DFT results

optB88-vdW//rev-vdW-DF2 run on TiCpCl2 adsorbed on N/Ti-terminated TiN(100) (remark: the same calculation in rev-vdW-DF2 missed its lab check) finished: ΔE_f [Ti(s), CH4(g), HCl(g), H2(g) reference] = -0.35 eV
r2SCAN run on amorphous gallium-zinc oxide (1:1 Ga:Zn), O atom (neighbours Ga at 1.89 Å (which has 4 O), Zn at 1.96 Å (3 O), Zn at 1.99 Å (4 O), Zn at 2.31 Å (4 O); 3.2 Å from the defect) at an O vacancy (charge +1; the missing O was bonded to 2 Ga and 1 Zn; nearest metals Zn at 1.9 Å, Ga at 2.1 Å, Ga at 2.3 Å, Ga at 3.2 Å and Zn at 3.2 Å) (remark: not checked against measurements; a learned potential made the glass; it may ionize in a larger cell; this form is never the stable one in HSE06) finished: ¹⁷O a_iso = -66.7 MHz, ¹⁷O hyperfine tensor eigenvalue closest to zero = -61.0 MHz, ¹⁷O HFC tensor principal value of intermediate magnitude = -61.1 MHz, ¹⁷O HFC tensor principal value of greatest magnitude = -78.2 MHz
r²SCAN-D4//PBE0-D3(BJ) run on the gas-phase reaction RuCp2 + H2 → RuCpH + CpH (remark: not checked against measurements; the saddle lies below the separated products; oxidative addition wasn't searched) finished: apparent enthalpy barrier of the single step at 298 K, relative to infinitely separated reactants = 182.2 kJ mol⁻¹
HSE06 on r²SCAN geometries run on a-InGaZnO4 (low density, 5.24 g/cc), In atom (bonded to 5 O; to 4 O without the defect; 2.41 Å from the defect) at interstitial H (charge -1; as a hydroxyl; nearest metals In at 2.4 Å, In at 2.5 Å, Zn at 2.6 Å, Zn at 2.8 Å and Ga at 3.1 Å) (remark: such values missed their lab check, which had only other elements; a learned potential made the glass; metals trap two of the electrons, and in HSE06 such forms are almost never as stable as charge +1; includes a lasting rearrangement of the glass) finished: indium-115 quadrupolar coupling C_Q = -219 MHz
r²SCAN on PBEsol geometries run on Cu in Fm-3m, randomly placed Si atoms on Cu sites, 12.0 per 100 lattice sites finished: electronic density of states at the Fermi energy, N(E_F) = 0.28 states/(eV atom)
r2SCAN run on interstitial H in amorphous In-Ga oxide (In:Ga = 1:1), charge -1, as a hydroxyl whose O is bonded to Ga at 1.99 Å, In at 2.29 Å, with the next O 1.9 Å from H (remark: a learned potential made the glass; this method's wavenumbers just missed their lab check) finished: harmonic vibrational frequency of the O-H stretch = 3600 cm⁻¹, interatomic distance of the O–H bond = 0.971 Å, Q_B(H) = 0.58 e
ωB97X-D3(BJ) run on gaseous SiFI3⁻, doublet, anion of: fluorotriiodosilane finished: stockholder (Hirshfeld) charge on Si = 0.14 e, stockholder (Hirshfeld) charge on F = -0.23 e, lowest Hirshfeld (stockholder) charge at any one iodine centre = -0.33 e, highest Hirshfeld charge on any I atom = -0.24 e, Hirshfeld spin population on the Si atom = 0.35, Hirshfeld spin population on the F atom = 0.01
RPBE//rev-vdW-DF2 run on SiBrCl adsorbed on Si-terminated tetragonal MoSi2(112) (remark: the same calculation in rev-vdW-DF2 missed its lab check) finished: formation energy relative to HCl(g), SiH4(g), HBr(g) and H2(g) = -1.52 eV
PBE0-D3(BJ)//ωB97X-D3(BJ) run on gas-phase electron-impact dissociative ionization P(CF3)2 + e⁻ → P(CF3)⁺ (rearranged) + CF3 + 2e⁻ (remark: not checked against measurements) finished: thermodynamic threshold (T = 0 K) = 10.85 eV
PBEsol run on B at the Ru(0001)/TiN(111) coincidence interface with N-terminated TiN, one solute atom per 1.01 nm², matched at 16:13 surface cells, rotated by 13.9°, TiN strained by 0.3% and 0.3% (remark: not checked against measurements; an idealized interface, with no sites tried inside the TiN) finished: solute trapping energy at the most stable trap site relative to an interstitial site in bulk Ru, negative if trapped = -1.14 eV
r2SCAN run on polar orthorhombic (Pca21) Hf0.5Zr0.5O2 with Al on 6.25% of the cation sites, Ce on 3.12% of the cation sites and compensating vacancies on 1.56% of the O sites, stress-free, one quasi-random Zr15Hf14Al2CeO63 cell, uniform polarization reversal with oxygen crossing the cation planes, through Pbcm (remark: not checked against measurements) finished: ferroelectric switching barrier = 161.9 meV per formula unit, reaction energy of polarization switching, E_final − E_initial, without dopant rearrangement = 24.4 meV per formula unit, P_s along c (ΔP/2) = 76.0 μC/cm²
r²SCAN with half a core hole run on a-InGaZnO (In:Ga:Zn = 1:3:2), O atom (neighbours Ga at 1.85 Å (which has 4 O), Zn at 2.10 Å (4 O), In at 2.11 Å (5 O)), defect-free, quenched sample 2, 1 eV broadening, energy scale calibrated to ZnO's measured peak (remark: such values missed their lab check; a learned potential made the glass) finished: O K-edge absorption onset at a cross section of 0.25 Mb = 531.93 eV, O K-edge XAS centroid (528–548 eV) = 538.43 eV, energy of the 1st of 3 peaks in the oxygen K-edge X-ray absorption spectrum = 534.6 eV, O K-edge absorption peak energy (2nd of 3 peaks) = 539.3 eV, position of the 3rd of 3 oxygen K-edge X-ray absorption peaks = 542.1 eV
r²SCAN ΔSCF run on α-quartz SiO2, C at the O position adjacent to a Cu interstitial (C_O–Cu_i), charge -1, atom: C with 3 Si at 1.75 Å, part of the defect (remark: such values missed their lab check) finished: C 1s XPS chemical shift vs. C on the Si site (q = 0) = -11.42 eV, C 1s initial-state CLS vs. C_Si (q = 0) = -10.29 eV, final-state component of the C 1s CLS (vs. C_Si with q = 0) = -1.13 eV
HSE06 + one-dimensional multiphonon theory run on monoclinic HfO2, C at the O position adjacent to a H interstitial (C_O–H_i), on the O site with 4 Hf neighbours at a mean 2.20 Å, net spin 1 μB at charge 0 and 0 μB at charge -1, in a metastable form at charge 0 (remark: one charge is never the lowest (negative U); the host also self-traps holes; other routes probably dominate; such values missed their lab check badly, and real capture can be far faster) finished: direct MPE hole capture cross section at room temperature (initial charge -1) = 6.3e-20 cm², direct MPE hole capture cross section at 150 K (initial charge -1) = 1.5e-20 cm², direct MPE hole capture cross section at 450 K (initial charge -1) = 3.8e-19 cm², direct multiphonon hole capture coefficient at room temperature for the defect in charge state -1 = 4.2e-13 cm³/s, activation energy of the hole capture cross section near 300 K for charge state -1 = 0.09 eV
ωB97M-V//ωB97X-D3(BJ) run on gaseous AuI, name: gold monoiodide finished: iodine 5p content of the orbital vacated by vertical electron removal = 92 %, gold 5d content of the orbital vacated by vertical electron removal = 7 %, hole-orbital RMS radius (vertical ionisation) = 1.6 Å
ωB97M-V//ωB97X-D3(BJ) run on the gas-phase dissociative electron attachment e⁻ + AsH2(OH) → AsH(OH)⁻ + H (remark: not checked against measurements) finished: thermodynamic threshold (T = 0 K) = 1.97 eV
harmonic transition-state theory on RPBE//rev-vdW-DF2 run on the reaction CH* → C* + H* on Al/Ni-terminated NiAl(110) finished: lg(k_fwd/s⁻¹) at 200 °C = 0.9, lg(k_fwd/s⁻¹) at 300 °C = 3.1, lg(k_fwd/s⁻¹) at 400 °C = 4.6, log10 of the site-normalized backward rate constant in s⁻¹ at unit coverages, 300 °C = 5.8
LDA run on zinc-blende-type GaN alloyed with Sb at a cation fraction of 25%, stress-free, one quasi-random Ga36Sb12N48 cell (remark: not checked against measurements) finished: lattice constant a = 4.621 Å
LDA run on planar-constrained layered hexagonal phase of Al0.67Sc0.33N with 4.17% of the cations replaced by Ca and 4.17% of the anions by O, stress-free, one quasi-random Al30Sc16Ca2N46O2 cell (remark: not checked against measurements) finished: lattice constant a = 3.425 Å, cell length c = 4.281 Å
r2SCAN run on oxygen interstitial defect in amorphous In-Ga-Zn oxide of metal composition In:Ga:Zn = 1:3:6, at a site where it rests at charge 0 as a peroxide ion, with O bonded to Ga at 2.25 Å, In at 2.27 Å, and O bonded to Ga at 1.92 Å, Zn at 2.03 Å, Zn at 2.27 Å (remark: a learned potential made the glass; not checked against measurements, and a related check on crystals missed; one site in one model) finished: (-2/0) charge transition level above the VBM = 0.76 eV
r2SCAN run on GaN in P63mc, wurtzite structure, in shear on (11-22) along [11-2-3], other stresses relaxed finished: ε_⊥ (normal to the slip plane) at shear strain γ = 1.4% = -0.1 %, ε_⊥ (normal to the slip plane) at shear strain γ = 3.5% = -0.1 %, ε_⊥ (normal to the slip plane) at shear strain γ = 7% = 0.0 %, ε_⊥ (normal to the slip plane) at shear strain γ = 10.5% = 0.4 %, ε_⊥ (normal to the slip plane) at shear strain γ = 14% = 0.9 %, ε_⊥ (normal to the slip plane) at shear strain γ = 17.5% = 1.4 %
HSE06 run on diamond cubic Si in Fd-3m, interstitial Zr, charge +1, spin 3/2, about Td symmetry, nucleus: Si with 4 Si at 2.35 to 2.36 Å, 5.96 Å from the atom with the most spin, mean of 12 alike (remark: the isotropic part lacks core polarization) finished: smallest-magnitude principal value of the ²⁹Si hyperfine tensor = -3.25 MHz, middle principal silicon-29 HFC value by magnitude = -3.28 MHz, largest-magnitude principal value of the ²⁹Si hyperfine tensor = -3.99 MHz
PBEsol run on cubic LaIrSi in P213, cubic, r2SCAN structure finished: Sharvin conductance per unit area through the (001) plane = 0.212 ×10¹⁵ S/m², Sharvin conductance per unit area through the (110) plane = 0.223 ×10¹⁵ S/m², Sharvin conductance per unit area through the (111) plane = 0.232 ×10¹⁵ S/m²
HSE06 run on 4H-SiC, Al at the Si position adjacent to a H interstitial (Al_Si–H_i), in its lowest form at each charge (remark: not checked against measurements) finished: change in defect formation energy at -1.5% volumetric strain under hydrostatic deformation, charge state 0 = 137 meV, change in defect formation energy at +1.5% volumetric strain under hydrostatic deformation, charge state 0 = -141 meV, ΔE_form (-2% biaxial strain, (001) plane, q = 0) = 320 meV, ΔE_form (+2% biaxial strain, (001) plane, q = 0) = -315 meV, ΔE_form (-1% strain, uniaxial stress ∥ [100], q = 0, most stable orientation) = 58 meV, ΔE_form (+1% strain, uniaxial stress ∥ [100], q = 0, most stable orientation) = -72 meV